Simulation summary

formula; system; functional; remark; log10 of the net rate per site in s⁻¹ at 150 °C, ignoring competing reactions; log10 of the net rate per site in s⁻¹ at 250 °C, ignoring competing reactions; log10 of the net rate per site in s⁻¹ at 350 °C, ignoring competing reactions; log10 of the net rate per site in s⁻¹ at 450 °C, ignoring competing reactions
a-SiO2 (4.1 OH/nm²); reaction O-H* + MoO2Br2 → O-MoOBr2(OH)*, cell footprint 1.45 nm², gas pressure set to 10 Pa; transition-state theory on HSE06-D3(BJ)//r2SCAN+rVV10; "r2SCAN+rVV10 missed its lab check on sticking probabilities; one patch of a glass that a learned potential made; the product can fall back, so it assumes a further step that takes 1 s; the slab has a lower form; with estimated vibrations"; -10.0; -10.9; -11.4; -11.8
β-Si3N4(0001) with 6.0 OH/nm² and 6.0 NH/nm²; reaction O-H* + Hf(NMe2)4 → O-Hf(NMe2)3* + HNMe2 (Hf(NMe2)4 = tetrakis(dimethylamido)hafnium), cell footprint 1.50 nm², gas pressure set to 10 Pa; transition-state theory on rev-vdW-DF2//r2SCAN+rVV10; "this method missed its lab check on sticking probabilities; a lower path may exist; the slab has a lower form"; 4.1; 4.1; 3.7; 3.1